{"formula": "Pt2CuAl5 intermetallic", "sg": "Pm", "xc": "PBEsol", "remark": "without LO-TO splitting", "maximum zone-center phonon frequency (no LO-TO splitting) [cm^-1]": 442}
{"formula": "Y2InTaO7", "sg": "Ama2", "xc": "PBEsol", "remark": "without LO-TO splitting", "maximum zone-center phonon frequency (no LO-TO splitting) [cm^-1]": 886}
{"formula": "LuTaS4", "sg": "C2/c", "case": "+0.5% uniaxial strain along [001]", "xc": "r²SCAN", "remark": "without LO-TO splitting", "maximum zone-center phonon frequency (no LO-TO splitting) [cm^-1]": 439}
{"formula": "cesium lithium tungsten fluoride (Cs2LiWF6)", "sg": "Fm-3m", "xc": "PET-MAD-S 1.6 (machine-learned potential)", "remark": "without LO-TO splitting", "maximum zone-center phonon frequency (no LO-TO splitting) [cm^-1]": 504}
{"formula": "ordered In0.2Al0.8N", "sg": "R3m", "xc": "PET-OMat-S (machine-learned potential)", "remark": "without LO-TO splitting", "maximum zone-center phonon frequency (no LO-TO splitting) [cm^-1]": 834}
{"formula": "ScCo2Sn intermetallic", "sg": "Fm-3m", "case": "-1.5% (001) biaxial strain", "xc": "HSE06", "remark": "doubtful; without LO-TO splitting", "maximum zone-center phonon frequency (no LO-TO splitting) [cm^-1]": 268}
{"formula": "Zr2AuZn intermetallic", "sg": "Cmmm", "xc": "HSE06", "remark": "without LO-TO splitting", "maximum zone-center phonon frequency (no LO-TO splitting) [cm^-1]": 229}
{"formula": "ordered Ga0.5Al0.5P0.25Sb0.75", "sg": "Pmm2", "xc": "PBEsol", "remark": "without LO-TO splitting", "maximum zone-center phonon frequency (no LO-TO splitting) [cm^-1]": 404}
{"formula": "Ba1 O6 Sc1 Sr1 Ta1", "sg": "Cm", "xc": "r²SCAN", "remark": "without LO-TO splitting", "maximum zone-center phonon frequency (no LO-TO splitting) [cm^-1]": 829}
{"formula": "Se2 Te1 Zn3", "sg": "Imm2", "case": "(001) plane strained biaxially by +3%, remaining dimensions unchanged", "xc": "r²SCAN", "remark": "without LO-TO splitting", "maximum zone-center phonon frequency (no LO-TO splitting) [cm^-1]": 193}
{"formula": "HgGaAlS3Se", "sg": "P1", "case": "-2% biaxial strain in the (010) plane", "xc": "r²SCAN", "remark": "without LO-TO splitting", "maximum zone-center phonon frequency (no LO-TO splitting) [cm^-1]": 453}
{"formula": "ordered In0.25Ga0.75P0.25Sb0.75", "sg": "Pmm2", "xc": "HSE06", "remark": "without LO-TO splitting", "maximum zone-center phonon frequency (no LO-TO splitting) [cm^-1]": 316}
{"formula": "A15 Ta3Au", "xc": "HSE12s", "remark": "without LO-TO splitting", "maximum zone-center phonon frequency (no LO-TO splitting) [cm^-1]": 254}
{"formula": "indium lead iodide (In2PbI6)", "sg": "R3", "xc": "r²SCAN", "remark": "without LO-TO splitting", "maximum zone-center phonon frequency (no LO-TO splitting) [cm^-1]": 137}
{"formula": "Na2MgSiSe4", "sg": "I-42m", "xc": "PBEsol", "remark": "without LO-TO splitting", "maximum zone-center phonon frequency (no LO-TO splitting) [cm^-1]": 409}
{"formula": "TiFe3Al2 intermetallic", "sg": "P4/mmm", "xc": "EAM (force field)", "remark": "without LO-TO splitting", "maximum zone-center phonon frequency (no LO-TO splitting) [cm^-1]": 268}
{"formula": "Ca1 La1 Se1 Te1", "sg": "R3m", "xc": "PET-OMat-S (machine-learned potential)", "remark": "without LO-TO splitting", "maximum zone-center phonon frequency (no LO-TO splitting) [cm^-1]": 176}
{"formula": "WC-type TaC", "sg": "P-6m2", "case": "+3.38% shear, axes [11-20] and [1-100]", "xc": "HSE06", "remark": "without LO-TO splitting", "maximum zone-center phonon frequency (no LO-TO splitting) [cm^-1]": 518}
{"formula": "ordered Cs0.5Rb0.5NaS", "sg": "P4mm", "xc": "PBEsol+D4", "remark": "without LO-TO splitting", "maximum zone-center phonon frequency (no LO-TO splitting) [cm^-1]": 224}
{"formula": "CaSn2 intermetallic", "sg": "P-3m1", "case": "+4.5% [11-20] uniaxial strain, lateral dimensions fixed", "xc": "LDA", "remark": "without LO-TO splitting", "maximum zone-center phonon frequency (no LO-TO splitting) [cm^-1]": 160}
{"formula": "As1 Ba1 I1 Sr1", "sg": "R3m", "case": "-1.6% (11-20) biaxial strain", "xc": "MACE-MPA-0 (machine-learned potential)", "remark": "without LO-TO splitting", "maximum zone-center phonon frequency (no LO-TO splitting) [cm^-1]": 141}
{"formula": "Mo2Ru3Ni intermetallic", "sg": "P-6m2", "case": "+6.75% shear, axes [11-20] and [1-100]", "xc": "PBEsol", "remark": "without LO-TO splitting", "maximum zone-center phonon frequency (no LO-TO splitting) [cm^-1]": 249}
{"formula": "barium iron carbide (BaFe2C2)", "sg": "I4/mmm", "xc": "MACE-MPA-0 (machine-learned potential)", "remark": "without LO-TO splitting", "maximum zone-center phonon frequency (no LO-TO splitting) [cm^-1]": 561}
{"formula": "strontium bismuth antimonide (Sr2BiSb2)", "sg": "Immm", "xc": "PBEsol", "remark": "without LO-TO splitting", "maximum zone-center phonon frequency (no LO-TO splitting) [cm^-1]": 144}